Simulation summary

Pb2Sn2HgSe5 [Cm]
functional: DFT (PBEsol)
lowest zone-center optical phonon frequency (negative if imaginary): 22.14 1/cm

Sr4Pd4SbAs3 [Imm2]
functional: optB88-vdW
ΔEf: -0.91 eV per atom

Zr₂ScMg [Pmm2, orthorhombic]
functional: hybrid DFT (HSE06)
calculated bandgap energy: 0.00 eV

AuPdCaP₂ [I4̄m2, tetragonal]
functional: WC
ΔEf: -0.70 eV per atom

Pt₂Mo [I4/mmm, tetragonal], constrained to the TaPt₂ lattice
functional: DFT (r2SCAN)
ρ × λ parallel to the c axis: 32.56 10⁻¹⁶ Ω m²

Cd₂MgS₂Se [I4̄m2, tetragonal]
functional: DFT (PBEsol)
mass density: 4.323 g/cm^3
average nearest-neighbor distance ⟨dNN⟩: 2.511 angstrom
lattice parameter a: 4.160 angstrom
lattice constant c: 17.41 angstrom
mean distance d_avg of the 4 nearest atoms from the Cd site: 2.578 angstrom

CdZnBe₂Se₄ [I4̄, tetragonal]
functional: PET-OMat-S (machine-learned potential)
V/N: 21.5 Å³ per atom

PtLa₂Si₃ [Pmm2, orthorhombic]
functional: hybrid DFT (HSE06)
V/N: 21.8 Å³ per atom

Ba3InN3 [P63/m]
functional: DFT (r2SCAN)
ΔEf: -0.51 eV per atom

Ce2O2S [P-3m1], on the lattice of Sm2O2S
functional: DFT (PBEsol)
net magnetization: 0.38 Bohr magnetons per atom

CdZn₂Pd₃Mg₃Ba₃ [Cm, monoclinic]
functional: DFT (PBEsol)
density of states N(E) averaged over approximately EF ± 0.4 eV: 0.549 states/eV per atom
G_Hill: 16.49 GPa
aggregate Young's modulus Y (VRH): 43.37 GPa
maximum zone-centre vibrational frequency of the computational cell: 290.2 1/cm
alloy formation enthalpy from the R3m parent compounds BaMgPdZn and BaMgPdCd: 1.510 meV atom⁻¹
ν_VRH: 0.315

MgLa2Ag [Fm-3m]
functional: DFT (PBEsol)
ΔEf: -0.10 eV per atom

CaICl (calcium chloride iodide) [C2/m, monoclinic]
functional: vdW-DF3-opt1
alloy formation enthalpy from the R3̄m parent compounds CaI₂ and CaCl₂: 9.145 meV atom⁻¹

MgYCo4 [F-43m]
functional: DFT (PBEsol)
V/N: 13.8 Å³ per atom

1T-PdSe2 [P-3m1], at 15 GPa
functional: PET-MAD-S 1.6 (machine-learned potential)
lowest zone-center optical phonon frequency (negative if imaginary): 124.0 1/cm

Sn₃PbS₄ [Cmmm, orthorhombic]
functional: PET-OMat-S (machine-learned potential)
maximum zone-centre vibrational frequency of the computational cell: 224.3 1/cm

BeNaP [P4/nmm, tetragonal]
functional: DFT (r2SCAN)
V/N: 15.6 Å³ per atom

CoCu₂Br₄ [I4̄2m, tetragonal]
functional: PBEsol+U+SOC
max. atomic spin moment ms: 2.672 μ_B
maximum magnitude of the site-projected orbital moment: 0.203 μ_B

Na₂K₂SSe [P4mm, tetragonal]
functional: DFT-LDA
V/N: 25.2 Å³ per atom

In2GaSb3 [Cmc21]
functional: TASK
calculated minimum direct band gap: 0.283 eV

half-Heusler lanthanum platinum bismuthide [F4̄3m, cubic]
functional: DFT (r2SCAN)
longitudinal acoustic velocity (polycrystalline average): 3.492 km s⁻¹
speed of sound (shear waves, polycrystal): 1.803 km s⁻¹
elastic-constant Debye temperature TD: 198.4 K

CuSiAsS [R3m, rhombohedral]
functional: DFT (PBEsol)
K0: 87 GPa

Al₂Te₄Se [I4/m, tetragonal]
functional: DFT (r2SCAN)
hole conductivity effective mass (directional harmonic mean): 0.464 m_e
maximum zone-centre vibrational frequency of the computational cell: 346.7 1/cm
alloy formation enthalpy from the I4/m parent compounds Al₂Se₅ and Al₂Te₅: 98.35 meV atom⁻¹

In₂Ir₂B [Immm, orthorhombic]
functional: AM05
remark: doubtful: it includes the strain energy of another functional's geometry
ΔEf: -0.20 eV per atom